Simulation summary

Task: estimate the PBEsol result for AgCa8Cu3 (space group P422, no. 89) (remark: doubtful).
Answer: density of states within about 0.4 eV of the Fermi level 0.782 states/eV per atom

Task: estimate the TM result for Hg2OTe (space group I-42d, no. 122).
Answer: formation energy -0.13 eV per atom

Task: estimate the HSE06 result for AlB2GaN4 (space group R3m, no. 160) (at p = 6 GPa).
Answer: calculated smallest direct gap 5.154 eV

Q: What does PBEsol give for ditantalum silicide (space group I4/mcm, no. 140) (-3% equibiaxial strain in (001))?
A: The density of states within about 0.2 eV of the Fermi level is 0.446 states/eV per atom, the energy relative to the unstrained cell is 32.81 meV/atom and the mean in-plane stress, positive in tension is -11.73 GPa.